PBEsol gives Be1 Cd2 S4 Zn1(11-20) surface (space group R3m, no. 160) (3.8 Å thin film) a VBM depth below vacuum of 6.29 eV. PBEsol+D3(BJ) gives Br1 I1 Pb1(001) surface (space group Pnma, no. 62) (10.6 Å thin film) a VBM depth below vacuum of 6.22 eV. TASK predicts that a (100) film of CdHgS2 (about 10 Å thick ({110} on the underlying cubic axes)) has a VBM depth below vacuum of 5.93 eV. EV93 gives Ge1 O2(100) surface (space group Pnma, no. 62) (9.7 Å thin film) a VBM depth below vacuum of 6.41 eV. PBEsol predicts that Hg1 Te3 Zn2(010) surface (space group Cc, no. 9) (13.2 Å thin film) has a VBM depth below vacuum of 5.04 eV. r2SCAN+D3(BJ)-ATM gives As1 P1 Sr2 Zn1(110) surface (space group Cmc21, no. 36) (4.1 Å thin film) a VBM depth below vacuum of 3.16 eV. mBEEF predicts that Ag3 Se4 Te1(110) surface (space group Pmn21, no. 31) (11.0 Å thin film) has a VBM depth below vacuum of 5.70 eV. SCAN+rVV10 gives Cd5 S2 Se3(100) surface (space group I-4m2, no. 119) (6.3 Å thin film) a VBM depth below vacuum of 5.89 eV. r²SCAN predicts that Nb1 O4 Sc1(010) surface (space group C2/c, no. 15) (10.5 Å thin film) (remark: doubtful: the cells may differ in a second way, such as a distortion that only some of them made, so their differences needn't come from the stated change) has a VBM depth below vacuum of 6.95 eV. sX-LDA predicts that a Pb_{Sn} center in a sheet of Hf2 Se6 Sn1 (sublattice concentration 1/4) has a VBM depth below vacuum of 6.50 eV. HSE06 predicts that double perovskite Sr2YSbO6(010) surface (11.7 Å thin film) has a VBM depth below vacuum of 6.57 eV. HSE06 gives the (100) surface of CdHgSSe (space group Pmn21) (8.5 Å film) a VBM depth below vacuum of 6.30 eV. WC predicts that Se1 Sn3 Te2(11-20) surface (space group P-3m1, no. 164) (8.7 Å thin film) has a VBM depth below vacuum of 4.49 eV. rev-vdW-DF2 gives a sheet of Ge1 S2 Se2 Sn1 (space group P21/m, no. 11) (4 monolayers) a VBM depth below vacuum of 5.92 eV. LDA predicts that In2 Mg1 Po4(101) surface (space group I-42m, no. 121) (17.1 Å thin film) has a VBM depth below vacuum of 4.87 eV. r2SCAN+D3(BJ) gives Ca1 Cl1 Cs2 I3(010) surface (space group Immm, no. 71) (6.0 Å thin film) a VBM depth below vacuum of 6.05 eV. TASK predicts that As2 Sr3(0001) surface (space group P-3m1, no. 164) (20.2 Å thin film) has a VBM depth below vacuum of 2.67 eV. HSE12s gives As1 Cs1 Zn1(010) surface (space group C2/m, no. 12) (10.4 Å thin film) a VBM depth below vacuum of 3.64 eV. HSE06 gives Fr1 Pb1 Sb1(110) surface (space group C2/m, no. 12) (8.6 Å thin film) a VBM depth below vacuum of 3.70 eV. HSE06+D3 gives a sheet of I2 S2 Zr1 (space group C2/m, no. 12) (2 monolayers) a VBM depth below vacuum of 6.66 eV. r²SCAN predicts that H4 Pt1 Sr1(001) surface (space group Immm, no. 71) (7.0 Å thin film) has a VBM depth below vacuum of 6.27 eV. HSE06 gives F6 Nb1 Zn1(11-20) surface (space group R-3, no. 148) (10.5 Å thin film) a VBM depth below vacuum of 4.43 eV. SOGGA predicts that Bi1 O3 Sc1(100) surface (space group Pnma, no. 62) (5.8 Å thin film) has a VBM depth below vacuum of 5.30 eV. PBEsol gives Cl1 La1 Se1(100) surface (space group Pnma, no. 62) (7.5 Å thin film) a VBM depth below vacuum of 5.61 eV. r²SCAN gives Cl2 H3 Rb5(010) surface (space group C2/m, no. 12) (4.3 Å thin film) (remark: doubtful: the cells may differ in a second way, such as a distortion that only some of them made, so their differences needn't come from the stated change) a VBM depth below vacuum of 3.90 eV. r2SCAN+rVV10 gives Co1 Ge1 Te1(001) surface (space group Pbca, no. 61) (11.0 Å thin film) a VBM depth below vacuum of 5.13 eV. r²SCAN gives a sheet of H1 I1 Te1 Zr1 (space group R3m, no. 160) (1-layer) (remark: doubtful) a VBM depth below vacuum of 4.59 eV. rSCAN gives Ca2 Cd1 O3(10-10) surface (space group P-3m1, no. 164) (5.9 Å thin film) a VBM depth below vacuum of 4.99 eV. r²SCAN predicts that a sheet of CrPS3Te has a VBM depth below vacuum of 6.01 eV. PBEsol predicts that Bi2 Br7 Rb1(100) surface (space group P-1, no. 2) (14.7 Å thin film) has a VBM depth below vacuum of 6.58 eV. r²SCAN gives As2 Ga5 P1 Sb2(100) surface (space group I-4m2, no. 119) (4.1 Å thin film) a VBM depth below vacuum of 5.02 eV. rVV10 predicts that a sheet of Cl1 I1 Zr1 (space group C2/m, no. 12) (1-layer) has a VBM depth below vacuum of 4.34 eV.